Q: What does PBEsol on r²SCAN+rVV10 geometries give for a free-standing (112) film of 8 cation layers cut from tetragonal (P42/nmc) ZrO2 (indexed on a 3.6 × 3.6 × 5.2 Å cell, with 1 × (O replaced by 2 Cl) on each face per 37 Å² cell) (remark: not checked against measurements; the bare film is only metastable; it may have no barrier to the lower form; only metastable)?
A: The formation energy of the Cl-substituted slab from the clean slab and HCl with loss of H2O, per O replaced by 2 Cl (negative if favourable) is -2.463 eV.

Task: estimate the r²SCAN+rVV10 result for an isolated slab with 6 metal-atom layers built from bulk antipolar Pbca Hf0.5Zr0.5O2 in the (001) orientation (indexed with a = 10.0 Å, b = 5.2 Å, c = 5.1 Å, alternating Hf/Zr layers, coverage of 2 HF per 53 Å² surface cell on each side) (remark: not checked against measurements; the bare film is only metastable).
Answer: energy of adsorption on the initially bare film, per HF (negative when energetically favoured) -2.986 eV

Task: estimate the r²SCAN+rVV10 result for an unsupported (111) nanosheet comprising 5 cationic layers of orthorhombic Pbcn-HfO2 (Miller indices refer to a 4.9 × 5.7 × 5.2 Å cell, 2 O per 48 Å² cell on each surface replaced by 2 F each) (remark: not checked against measurements; the bare film is only metastable).
Answer: formation energy of the F-substituted slab from the clean slab and HF with loss of H2O, per O replaced by 2 F (negative if favourable) -2.657 eV and ionization energy shift with respect to the bare film (referenced to the bulk band edge, average of both faces) 1.32 eV